First-principles data

Within r2SCAN meta-GGA, substitutional bromine on the iodine site in rhombohedral Mo3S3I in #148 (1 in every 4 substituted) is found to have a cell parameter a of 9.717 angstrom, a unit-cell edge length c of 10.49 angstrom, an average distance from the impurity site to the 3 nearest atoms of 2.644 angstrom and a relative change in volume per atom of -0.911 %.